According to GGA-PBEsol, a substitutional chlorine impurity in Au (No. 225) (remark: not checked against measurements) has a ΔE$_{f}$ relative to the most stable Cl site of 0.00 eV. At the GGA-PBEsol level, chlorine substituting for aluminum in Al$_{5}$W (No. 182) (Wyckoff position 2b (Al)) (remark: not checked against measurements) shows a formation energy relative to the most stable Cl site in the extreme Al-rich limit, where a native defect has zero formation energy of 1.62 eV, a formation energy relative to the most stable Cl site in the extreme W-rich limit, where a native defect has zero formation energy of 0.51 eV and a defect formation energy relative to the lowest-energy Cl site, with chemical potentials halfway between their extremes of 0.51 eV. At the r²SCAN level, a chlorine interstitial defect in Si$_{2}$Ti (No. 70) (a < b < c) (remark: not checked against measurements; a host atom left its site as it relaxed) shows a formation energy relative to the most stable Cl site in the extreme Ti-rich limit, where a native defect has zero formation energy of 4.05 eV, a formation energy relative to the most stable Cl site in the extreme Si-rich limit, where a native defect has zero formation energy of 2.44 eV and a defect formation energy relative to the lowest-energy Cl site, with chemical potentials halfway between their extremes of 3.14 eV. At the r²SCAN level, off-center Cl on Al's site in Pt2Al3 (P-3m1) (the 1a Al site) (remark: not checked against measurements) shows a formation energy relative to the most stable Cl site in the extreme Pt-rich limit, where a native defect has zero formation energy of 0.36 eV, a formation energy relative to the most stable Cl site in the extreme Al-rich limit, where a native defect has zero formation energy of 4.13 eV and a defect formation energy relative to the lowest-energy Cl site, with chemical potentials halfway between their extremes of 1.96 eV. At the RPBE level, Cl substituting for Os in an off-center position in OsSi (No. 221) (remark: not checked against measurements) shows a formation energy relative to the most stable Cl site in the extreme Os-rich limit, where a native defect has zero formation energy of 2.02 eV, a formation energy relative to the most stable Cl site in the extreme Si-rich limit, where a native defect has zero formation energy of 0.00 eV and a defect formation energy relative to the lowest-energy Cl site, with chemical potentials halfway between their extremes of 0.14 eV. At the RPBE level, a chlorine interstitial defect in HfSi$_{2}$ (No. 63) (remark: not checked against measurements; a host atom left its site as it relaxed) shows a formation energy relative to the most stable Cl site in the extreme Hf-rich limit, where a native defect has zero formation energy of 3.36 eV, a formation energy relative to the most stable Cl site in the extreme Si-rich limit, where a native defect has zero formation energy of 2.51 eV and a defect formation energy relative to the lowest-energy Cl site, with chemical potentials halfway between their extremes of 2.94 eV. At the GGA-PBEsol level, Cl substituting for Al in an off-center position in Al$_{5}$Mo (No. 167) (Al 18e site) (remark: not checked against measurements) shows a formation energy relative to the most stable Cl site in the extreme Al-rich limit, where a native defect has zero formation energy of 1.00 eV, a formation energy relative to the most stable Cl site in the extreme Mo-rich limit, where a native defect has zero formation energy of 0.00 eV and a defect formation energy relative to the lowest-energy Cl site, with chemical potentials halfway between their extremes of 0.00 eV. At the r²SCAN level, chlorine substituting for nickel in AlNi (No. 221) (remark: not checked against measurements) shows a formation energy relative to the most stable Cl site in the extreme Ni-rich limit, where a native defect has zero formation energy of 0.90 eV, a formation energy relative to the most stable Cl site in the extreme Al-rich limit, where a native defect has zero formation energy of 0.00 eV and a defect formation energy relative to the lowest-energy Cl site, with chemical potentials halfway between their extremes of 0.00 eV. According to r²SCAN, chlorine substituting for silicon in SiTa$_{2}$ (No. 140) (remark: not checked against measurements) has a formation energy relative to the most stable Cl site in the extreme Ta-rich limit, where a native defect has zero formation energy of 0.00 eV, a formation energy relative to the most stable Cl site in the extreme Si-rich limit, where a native defect has zero formation energy of 3.15 eV and a defect formation energy relative to the lowest-energy Cl site, with chemical potentials halfway between their extremes of 0.00 eV. At the r²SCAN level, a chlorine interstitial defect in Al$_{2}$Ti (No. 65) (a < b setting) (remark: not checked against measurements; a host atom left its site as it relaxed) shows a formation energy relative to the most stable Cl site in the extreme Al-rich limit, where a native defect has zero formation energy of 2.52 eV, a formation energy relative to the most stable Cl site in the extreme Ti-rich limit, where a native defect has zero formation energy of 1.55 eV and a defect formation energy relative to the lowest-energy Cl site, with chemical potentials halfway between their extremes of 1.75 eV. According to r²SCAN, a chlorine interstitial defect in Al$_{2}$Au (No. 225) (remark: not checked against measurements; a host atom left its site as it relaxed) has a formation energy relative to the most stable Cl site in the extreme Au-rich limit, where a native defect has zero formation energy of 1.29 eV, a formation energy relative to the most stable Cl site in the extreme Al-rich limit, where a native defect has zero formation energy of 1.76 eV and a defect formation energy relative to the lowest-energy Cl site, with chemical potentials halfway between their extremes of 0.83 eV. At the RPBE level, off-center Cl on V's site in VSi2 (P6222) (remark: not checked against measurements) shows a formation energy relative to the most stable Cl site in the extreme V-rich limit, where a native defect has zero formation energy of 3.88 eV, a formation energy relative to the most stable Cl site in the extreme Si-rich limit, where a native defect has zero formation energy of 0.00 eV and a defect formation energy relative to the lowest-energy Cl site, with chemical potentials halfway between their extremes of 1.45 eV. At the RPBE level, chlorine substituting for silicon in CoSi$_{2}$ (No. 225) (remark: not checked against measurements) shows a formation energy relative to the most stable Cl site in the extreme Co-rich limit, where a native defect has zero formation energy of 0.00 eV, a formation energy relative to the most stable Cl site in the extreme Si-rich limit, where a native defect has zero formation energy of 1.10 eV and a defect formation energy relative to the lowest-energy Cl site, with chemical potentials halfway between their extremes of 0.42 eV. According to GGA-PBEsol, chlorine substituting for aluminum in Al$_{3}$Ni$_{2}$ (No. 164) (Al sublattice, 2d sites) (remark: not checked against measurements) has a formation energy relative to the most stable Cl site in the extreme Ni-rich limit, where a native defect has zero formation energy of 0.35 eV, a formation energy relative to the most stable Cl site in the extreme Al-rich limit, where a native defect has zero formation energy of 1.87 eV and a defect formation energy relative to the lowest-energy Cl site, with chemical potentials halfway between their extremes of 1.11 eV. According to GGA-PBEsol, interstitial Cl in TaSi2 (P6222) (remark: not checked against measurements; a host atom left its site as it relaxed) has a formation energy relative to the most stable Cl site in the extreme Ta-rich limit, where a native defect has zero formation energy of 4.83 eV, a formation energy relative to the most stable Cl site in the extreme Si-rich limit, where a native defect has zero formation energy of 4.21 eV and a defect formation energy relative to the lowest-energy Cl site, with chemical potentials halfway between their extremes of 3.80 eV. At the GGA-PBEsol level, chlorine substituting for ruthenium in Ru$_{2}$Si (No. 62) (Ru 4c site with nearest-neighbor Si at 2.45 Å) (remark: not checked against measurements) shows a formation energy relative to the most stable Cl site in the extreme Ru-rich limit, where a native defect has zero formation energy of 0.87 eV, a formation energy relative to the most stable Cl site in the extreme Si-rich limit, where a native defect has zero formation energy of 0.00 eV and a defect formation energy relative to the lowest-energy Cl site, with chemical potentials halfway between their extremes of 0.00 eV.